Calculated properties

| Crystal | Symmetry | Method | Proportion of states on the magnetic ions at the poorer edge of the DMFT band gap, defined as 0 if the gap is absent or set by a broad band [%] |
|---|---|---|---|
| Ti5TaC6 | C2/m | PBEsol+DMFT at 600 K with a fixed double counting | 0.00 |